First-principles data

[r2SCAN ΔSCF on r2SCAN+rVV10 geometries] amorphous SiO2 surface with Si-CH3 species at an areal density of 4.1 nm⁻², C atom (in C6H10; bonded to 3 H and C; one of 2 alike) of reacted 3-hexyne (turned into C7H13 (with CH3 from the slab, on Si)), coverage = 0.69/nm2 (remark: not checked against measurements; one small patch, and a learned potential made the glass; other products may be lower): core-level C 1s binding-energy shift (relative to C bonded to 3 H and C in gaseous hexyne) = -1.24 eV, initial-state part of the C 1s shift (relative to C bonded to 3 H and C in gaseous hexyne) = -0.36 eV, final-state (screening) part of the C 1s shift (relative to C bonded to 3 H and C in gaseous hexyne) = -0.88 eV
[RPBE ΔSCF on r2SCAN+rVV10 geometries] clean (110) surface of molybdenum, C atom (bonded to 3 H and Si; one of 3 alike) of intact adsorbed SiMe3(NEt2), coverage = 0.89/nm2 (remark: not checked against measurements): core-level C 1s binding-energy shift (relative to C bonded to 3 H and Si in gaseous SiMe3(NEt2), after adding the adsorbate-free surface's work function) = -0.81 eV